Q: What does HSE12s give for Zr2Se (P63/mmc, #194)?
A: The D(E) averaged from about 0.4 eV below to about 0.4 eV above EF is 0.468 states/eV per atom.

Q: What does hybrid DFT (HSE06) give for Ag5Cu4 (1 0 0) (Fmm2, #42) (thickness t = 7.8 Å) (remark: doubtful)?
A: The E_vac − EF is 4.1 eV.

Q: What does GFN1-xTB (tight binding) give for a Pd-for-Nb substitution in 2H-NbSe2 (P63/mmc, #194) (1 in every 8 substituted) (remark: doubtful: it relaxed to a cell whose proportions differ from the given one's by over 8%)?
A: The D(E) averaged from about 0.4 eV below to about 0.4 eV above EF is 0.797 states/eV per atom.

Q: What does vdW-DF give for In substituting for Ga in Sc4RhPd2Ga (R-3m) (1 in 4) (remark: doubtful: it includes the strain energy of another functional's geometry)?
A: The ΔE_sub is 0.6 eV.